First-principles data

Si on Hf's site near the interface of monoclinic HfO2(001) on amorphous SiO2, 5.8 Å into the monoclinic HfO2 from interface 1, at a site bonded to 7 O by HSE06 (remark: one site in one model; a metastable level; its depth differs with its charge; this method missed its lab check) => Fermi level above the monoclinic HfO2 VBM at which charge states +1 and 0 have equal formation energy 0.81 eV, (+1/0) trap depth below the conduction band of monoclinic HfO2 (EC − ET) 4.87 eV, E(+1/0) − EV, with EV of amorphous SiO2 1.37 eV, energy from the +1/0 transition level up to the amorphous SiO2 CBM 6.10 eV